First-principles data

A neutral P atom on N's site in H-terminated GaN(0001)-(2×2) with N adatoms (1.05 nm² surface cell) was studied in r2SCAN+rVV10, where its mean length of the P atom's bonds to the host (in an adatom's place) equals 2.44 Å, its avg. P-host bond length (P in atomic layer 2) equals 2.34 angstrom, its d̄_P-host, fourth atomic layer equals 2.21 angstrom and its d_avg of the P–host bonds with P in atomic layer 6 equals 2.20 angstrom.